Calculated properties

PET-OMat-S (machine-learned potential) run on AgCuAu₂Sn₂ [Immm] finished: shear modulus (VRH average) = 23.10 GPa, Young's modulus (Voigt–Reuss–Hill average) = 63.40 GPa
PET-MAD-S 1.6 (machine-learned potential) run on Ca2AgZn [Amm2] finished: shear modulus (VRH average) = 15.77 GPa, Young's modulus (Voigt–Reuss–Hill average) = 41.22 GPa, ν (Hill average) = 0.307, aggregate compressional wave velocity V_P = 3.782 km s⁻¹, polycrystalline shear wave velocity = 1.996 km s⁻¹, elastic-constant Debye temperature T_D = 222.6 K
PET-OMat-S (machine-learned potential) run on HfPtSi₂ [Pmn2₁] finished: shear modulus (VRH average) = 49.88 GPa, Young's modulus (Voigt–Reuss–Hill average) = 135.4 GPa
MACE-MPA-0 (machine-learned potential) run on CsTlI₂Br [P4/mmm] finished: shear modulus (VRH average) = 4.64 GPa, Young's modulus (Voigt–Reuss–Hill average) = 12.68 GPa, maximum zone-centre phonon frequency ω_max of the modelled cell = 110.4 cm⁻¹, ν (Hill average) = 0.367, aggregate compressional wave velocity V_P = 2.166 km s⁻¹, polycrystalline shear wave velocity = 0.992 km s⁻¹
PET-OMAD-S (machine-learned potential) run on Si₄SnGe₃ [P4̄3m] finished: shear modulus (VRH average) = 41.51 GPa, Young's modulus (Voigt–Reuss–Hill average) = 104.2 GPa, energy relative to the composition-weighted average of SiSn and SiGe in their F4̄3m forms = 23.51 meV/atom, ν (Hill average) = 0.255, empirically predicted hardness H_V = 6.268 GPa, aggregate compressional wave velocity V_P = 5.528 km s⁻¹
rVV10 run on ScSnGeSbTe₅ [P3m1] finished: shear modulus (VRH average) = 23.34 GPa, Young's modulus (Voigt–Reuss–Hill average) = 58.59 GPa, elastic stiffness coefficient c11 = 73.48 GPa, elastic stiffness coefficient c12 = 21.51 GPa, elastic stiffness coefficient c13 = 26.98 GPa, elastic stiffness coefficient c33 = 61.63 GPa
PET-OMAD-S (machine-learned potential) run on Al₄In₄Sb₇As [Fmm2] finished: shear modulus (VRH average) = 23.45 GPa, Young's modulus (Voigt–Reuss–Hill average) = 60.37 GPa, maximum zone-centre phonon frequency ω_max of the modelled cell = 308.9 cm⁻¹, energy relative to the composition-weighted average of In₈Sb₇As and Al₈Sb₇As in their Fmm2 forms = 8.744 meV/atom, ν (Hill average) = 0.287, empirically predicted hardness H_V = 3.541 GPa
PET-OMAD-S (machine-learned potential) run on Sn₅PbC₂Ge₄ [C2] finished: shear modulus (VRH average) = 25.71 GPa, Young's modulus (Voigt–Reuss–Hill average) = 67.83 GPa, maximum zone-centre phonon frequency ω_max of the modelled cell = 479.1 cm⁻¹, energy relative to the composition-weighted average of Sn₃CGe₂ and Pb₃CGe₂ in their I4̄m2 forms = 6.754 meV/atom
GGA-PBEsol run on Cd2PI [P3m1] finished: shear modulus (VRH average) = 7.80 GPa, Young's modulus (Voigt–Reuss–Hill average) = 21.42 GPa, elastic stiffness coefficient c11 = 66.51 GPa, elastic stiffness coefficient c12 = 36.84 GPa, elastic stiffness coefficient c13 = 9.90 GPa, elastic stiffness coefficient c33 = 34.55 GPa
PET-OMat-S (machine-learned potential) run on Pd₆GeSi₂ [P6̄2m] finished: shear modulus (VRH average) = 36.70 GPa, Young's modulus (Voigt–Reuss–Hill average) = 102.5 GPa, elastic stiffness coefficient c11 = 212.7 GPa, elastic stiffness coefficient c12 = 159.7 GPa, elastic stiffness coefficient c13 = 153.4 GPa, elastic stiffness coefficient c33 = 161.1 GPa
PBE+D3 run on CaMgRb2F6 [Fm-3m] finished: shear modulus (VRH average) = 34.49 GPa, Young's modulus (Voigt–Reuss–Hill average) = 85.94 GPa, maximum zone-centre phonon frequency ω_max of the modelled cell = 454.0 cm⁻¹, ν (Hill average) = 0.246, aggregate compressional wave velocity V_P = 5.309 km s⁻¹, polycrystalline shear wave velocity = 3.083 km s⁻¹
AM05 run on RuGe [Pm-3m] finished: shear modulus (VRH average) = 86.89 GPa, Young's modulus (Voigt–Reuss–Hill average) = 233.1 GPa, elastic stiffness coefficient c11 = 447.2 GPa, elastic stiffness coefficient c12 = 143.8 GPa, elastic stiffness coefficient c44 = 58.76 GPa, ν (Hill average) = 0.341
GGA-PBEsol run on Zn5S2Se2Te [Imm2] finished: shear modulus (VRH average) = 29.35 GPa, Young's modulus (Voigt–Reuss–Hill average) = 76.72 GPa, ν (Hill average) = 0.307, aggregate compressional wave velocity V_P = 4.550 km s⁻¹, polycrystalline shear wave velocity = 2.401 km s⁻¹
GGA-PBE run on Sc₅AlN₆ [C2/m] finished: shear modulus (VRH average) = 151.8 GPa, Young's modulus (Voigt–Reuss–Hill average) = 364.6 GPa
PET-OMat-S (machine-learned potential) run on CdGeSn₄S₃Se₃ [P2/m] finished: shear modulus (VRH average) = 22.99 GPa, Young's modulus (Voigt–Reuss–Hill average) = 60.09 GPa, maximum zone-centre phonon frequency ω_max of the modelled cell = 190.9 cm⁻¹, ν (Hill average) = 0.307, aggregate compressional wave velocity V_P = 3.875 km s⁻¹, polycrystalline shear wave velocity = 2.046 km s⁻¹
SevenNet-0 (machine-learned potential) run on Be₃Zn₃S₄Se₂ [Cm] finished: shear modulus (VRH average) = 34.86 GPa, Young's modulus (Voigt–Reuss–Hill average) = 90.01 GPa